Calculations on Hf2V3Cu (R-3m) with DFT (PBEsol) (remark: doubtful) yield an electron-phonon resistivity at 300 K of 84.2 μΩ cm.
With DFT (PBEsol), we obtain for Ni2AuIn2 (No. 156) an electron-phonon resistivity at 300 K of 9.7 μΩ cm.
With DFT (PBEsol), we obtain for TaNi3Al2 (P4/mmm) (on the lattice of TaIr3Al2) an electron-phonon resistivity at 300 K of 26.4 μΩ cm.
With r2SCAN meta-GGA, we obtain for fcc Pt an electron-phonon resistivity at 300 K of 10.1 μΩ cm. Experiment gives it a resistivity of 10.6 μΩ cm (bulk).
With DFT (PBEsol), we obtain for Rh6SnSb (No. 225) an electron-phonon resistivity at 300 K of 29.6 μΩ cm.
With r2SCAN meta-GGA, we obtain for Au5Cu (P-3m1) an electron-phonon resistivity at 300 K of 3.6 μΩ cm.
With DFT (PBEsol), we obtain for CaLuGaSi (No. 38) an electron-phonon resistivity at 300 K of 46.4 μΩ cm.
Calculations on Zr4CuGa (No. 97) with DFT (PBEsol) yield an electron-phonon resistivity at 300 K of 96.5 μΩ cm.
Calculations on HfTi3C4 (No. 221) with r2SCAN meta-GGA yield an electron-phonon resistivity at 300 K of 16.6 μΩ cm.
Calculations on Nb2WVC4 (No. 156) with DFT (PBEsol) yield an electron-phonon resistivity at 300 K of 56.4 μΩ cm.
Calculations on RhNiSb (P4/nmm) with DFT (PBEsol) yield an electron-phonon resistivity at 300 K of 13.6 μΩ cm.
With r2SCAN meta-GGA, we obtain for Nb3Te (Pm-3n) an electron-phonon resistivity at 300 K of 35.1 μΩ cm.
Calculations on Sc2MgZn (No. 123) with DFT (PBEsol) yield an electron-phonon resistivity at 300 K of 48.9 μΩ cm.
With r2SCAN meta-GGA, we obtain for HfZr3CN2 (Imm2) an electron-phonon resistivity at 300 K of 52.0 μΩ cm.
Calculations on TiAu5 (P-62m) (on the lattice of ScAu5) with r2SCAN meta-GGA yield an electron-phonon resistivity at 300 K of 38.8 μΩ cm.
Calculations on LiAl3 (Cmmm) (on the lattice of ZnAl3) with DFT (PBEsol) yield an electron-phonon resistivity at 300 K of 5.0 μΩ cm.
Calculations on W3Mo (Fm-3m) with r2SCAN meta-GGA yield an electron-phonon resistivity at 300 K of 5.9 μΩ cm.
Calculations on MgZrRuRh (No. 99) with DFT (PBEsol) yield an electron-phonon resistivity at 300 K of 8.0 μΩ cm.
Calculations on Sc2ZrN2 (No. 71) with r2SCAN meta-GGA yield an electron-phonon resistivity at 300 K of 28.0 μΩ cm.
With r2SCAN meta-GGA, we obtain for NbNiSn (No. 216) an electron-phonon resistivity at 300 K of 76.7 μΩ cm.
With r2SCAN meta-GGA, we obtain for NbMo2 (No. 123) an electron-phonon resistivity at 300 K of 4.9 μΩ cm.
With DFT (PBEsol), we obtain for Ti2GaC (R-3m) an electron-phonon resistivity at 300 K of 15.0 μΩ cm.
With r2SCAN meta-GGA, we obtain for V3Ru (Pm-3n) an electron-phonon resistivity at 300 K of 30.0 μΩ cm.
With r2SCAN meta-GGA, we obtain for MgIrAgAl (No. 216) (using the MgIrRhAl cell parameters) an electron-phonon resistivity at 300 K of 4.1 μΩ cm.